DFT results

The (110) surface of Co2ZnSi (space group P4/mmm) (no spin) was studied in DFT-PBEsol, where its work function equals 4.92 eV.
Within r2SCAN+rVV10, Ca2HfO4 (space group Pbam) is found to have a V/N of 13.0 Å³/atom.
Within r2SCAN+rVV10 with independent particles and HSE06's gap, AgAsS2 (space group R-3) (gap: HSE06, wavelength: 589, thickness: 500) is found to have a difference in optical absorption threshold between polarizations of 0.02 eV, an optical absorption coefficient α at 589 nm of 0.00 per μm, a theoretical maximum solar cell efficiency for a film 500 nm thick of 13.0 % and a high-frequency dielectric constant ε∞ in the independent-particle approximation of 8.11.
Within DFT-r2SCAN, triclinic Ag₁₆Cu₈NiO₄(PO₄)₇ (space group P1) is found to have a shear modulus of 20 GPa and a Young's modulus of elasticity of 56 GPa.